Simulation summary

compound  space group  method  remark  result
Nb2Mn3Os  P63/mmc  r2SCAN+rVV10  -  energy difference ΔE = E(AFM) − E(FM) with both states in the same structure -161.4 meV per magnetic atom; Δ(E_↑↓ − E_↑↑) per 1% increase in cell volume 1.16 meV per magnetic atom; ratio of magnetic moment magnitudes, parallel to antiparallel spin order 1.01; volume expansion with ferromagnetically aligned spins relative to antiferromagnetically aligned spins 0.36 %
Fe₁₇ErNd  #160  DFT (r2SCAN)  4f moments left out  energy difference ΔE = E(AFM) − E(FM) with both states in the same structure 167.9 meV per magnetic atom; Δ(E_↑↓ − E_↑↑) per 1% increase in cell volume 0.65 meV per magnetic atom; ratio of magnetic moment magnitudes, parallel to antiparallel spin order 1.04; volume expansion with ferromagnetically aligned spins relative to antiferromagnetically aligned spins 0.50 %
MnRh4Ge2  R-3m  DFT (r2SCAN)  -  energy difference ΔE = E(AFM) − E(FM) with both states in the same structure -35.8 meV per magnetic atom; Δ(E_↑↓ − E_↑↑) per 1% increase in cell volume 0.32 meV per magnetic atom; ratio of magnetic moment magnitudes, parallel to antiparallel spin order 0.97; volume expansion with ferromagnetically aligned spins relative to antiferromagnetically aligned spins 0.03 %
Nd2Fe17N3  R-3m  DFT (r2SCAN)  4f moments left out  energy difference ΔE = E(AFM) − E(FM) with both states in the same structure 160.8 meV per magnetic atom; Δ(E_↑↓ − E_↑↑) per 1% increase in cell volume 0.79 meV per magnetic atom; ratio of magnetic moment magnitudes, parallel to antiparallel spin order 1.04; volume expansion with ferromagnetically aligned spins relative to antiferromagnetically aligned spins 0.50 %
Bi₂Fe  #140  DFT (r2SCAN)  -  energy difference ΔE = E(AFM) − E(FM) with both states in the same structure -37.3 meV per magnetic atom; Δ(E_↑↓ − E_↑↑) per 1% increase in cell volume -2.85 meV per magnetic atom; ratio of magnetic moment magnitudes, parallel to antiparallel spin order 0.99; volume expansion with ferromagnetically aligned spins relative to antiferromagnetically aligned spins -0.96 %
Al₄Ir₂Mn  #166  DFT (r2SCAN)  -  energy difference ΔE = E(AFM) − E(FM) with both states in the same structure 11.2 meV per magnetic atom; Δ(E_↑↓ − E_↑↑) per 1% increase in cell volume 0.72 meV per magnetic atom; ratio of magnetic moment magnitudes, parallel to antiparallel spin order 0.99; volume expansion with ferromagnetically aligned spins relative to antiferromagnetically aligned spins 0.07 %
Ni₃Co₃Fe  #160  DFT (r2SCAN)  -  energy difference ΔE = E(AFM) − E(FM) with both states in the same structure 16.6 meV per magnetic atom; Δ(E_↑↓ − E_↑↑) per 1% increase in cell volume 0.19 meV per magnetic atom; volume expansion with ferromagnetically aligned spins relative to antiferromagnetically aligned spins 0.13 %; ratio of magnetic moment magnitudes, parallel to antiparallel spin order 1.06
NbCoTe₂  #14  r2SCAN+rVV10  -  energy difference ΔE = E(AFM) − E(FM) with both states in the same structure -9.9 meV per magnetic atom; Δ(E_↑↓ − E_↑↑) per 1% increase in cell volume 0.00 meV per magnetic atom; ratio of magnetic moment magnitudes, parallel to antiparallel spin order 0.92; volume expansion with ferromagnetically aligned spins relative to antiferromagnetically aligned spins 0.00 %